DFT results

crystal & case & method & remark & result \\
\hline
gaseous ZnH2 & name: zinc dihydride & ωB97X-D3(BJ) & - & Zn Hirshfeld charge 0.35 e; Hirshfeld charge per H atom -0.18 e \\
OSG (SiCOH) with two methyl groups per three Si atoms (modeled as Si27C18O45H54) & reaction Si-O + H2O → Si-OH + H-O of one molecule with one Si-O bond, at one 1.64 Å bond picked for a low product, with the attacked Si bonded to 3 O and 1 C, and the leaving O to 2 Si at an angle of 140° to the bond & rev-vdW-DF2 on r²SCAN+rVV10 geometries & not checked against measurements; the glass is a bond-switching model & E(pre-reaction complex) − E(empty glass) − E(free molecule) -0.31 eV \\
beta-Si3N4 & H atom occupying a N lattice site (HN), 2c (on the threefold axis) N site, neutral, H relaxed off the site, averaged over directions & r²SCAN + T-matrix and Boltzmann transport & this method missed its lab check; rough, as it's largely extrapolated to long waves; this method makes the pure crystal's conductivity far too high; rough, as an atom is too loosely held to be harmonic & lattice thermal conductivity at 300 K for a defect concentration of 1 × 10²¹ cm⁻³ 24.4 W/mK \\
CH3CH2CH3/RhAl(110) with mixed Al/Rh termination & - & detailed balance with unit sticking on rev-vdW-DF2 & this method missed its lab check on binding energies & common logarithm of the desorption rate coefficient k_des in s⁻¹ at 200 °C 11.5; common logarithm of the desorption rate coefficient k_des in s⁻¹ at 300 °C 12.1; common logarithm of the desorption rate coefficient k_des in s⁻¹ at 400 °C 12.5 \\